DFT results

We ran HSE06 on r2SCAN+rVV10 geometries on nonstoichiometric perovskite BaTiO3 missing 1 Ti and 2 O per 8-formula-unit supercell (lowest arrangement found, stress-free, space group Cm) (remark: not checked against measurements) and found that its calculated band gap E_g is 3.6 eV.
We ran LDA on polar orthorhombic (Pca21) Hf0.5Zr0.5O2 ((111) film at -1% biaxial strain, one quasi-random Hf16Zr16O64 cell) (remark: not checked against measurements) and found that its calculated band gap E_g is 4.1 eV.
When anatase TiO2 with 2 Sn for Ti in 8 formula units (one quasi-random cell, stress-free, space group C2/m) is calculated with DD-PBE0 on r2SCAN+rVV10 geometries (remark: not checked against measurements), the calculated band gap E_g is 3.8 eV.
We ran HSE06 on r2SCAN+rVV10 geometries on orthorhombic antipolar HfO2 (space group No. 61, Pbca) containing calcium on 3.12% of its cation sites and charge-balancing oxygen vacancies on 1.56% of its O sites (stress-free, one quasi-random Hf31CaO63 cell) (remark: not checked against measurements) and found that its calculated band gap E_g (counting any defect levels) is 5.5 eV.
We ran HSE06 on r2SCAN+rVV10 geometries on polar orthorhombic (Pca21) HfO2 with Ce on 6.25% of the cation sites (clamped to the polar phase's (111) plane at +1% biaxial strain, in its own lowest orientation, one quasi-random Hf30Ce2O64 cell) (remark: not checked against measurements) and found that its calculated band gap E_g (counting any defect levels) is 4.0 eV.
When P21/c Hf0.5Zr0.5O2 co-doped with 6.25% La and 6.25% Al on the cation sublattice, charge-compensated by vacancies on 3.12% of O sites (stress-free, one quasi-random Hf14Zr14La2Al2O62 cell) is calculated with PBEsol (remark: not checked against measurements), the calculated band gap E_g (counting any defect levels) is 3.9 eV.
When monoclinic ZrO2 (P21/c) with 3.12% of its metal sites occupied by Sn and 3.12% of its O sites empty, the vacancies being uncompensated (stress-free, one quasi-random Zr31SnO62 cell) is calculated with HSE06 on r2SCAN+rVV10 geometries (remark: not checked against measurements), the calculated band gap E_g (counting any defect levels) is 2.4 eV.
When P42/nmc tetragonal ZrO2:(Al,F), Al on 12.5% of cation sites, F on 6.25% of anion sites (stress-free, one quasi-random Zr28Al4O60F4 cell) is calculated with r2SCAN+rVV10 (remark: not checked against measurements), the calculated band gap E_g (counting any defect levels) is 4.5 eV.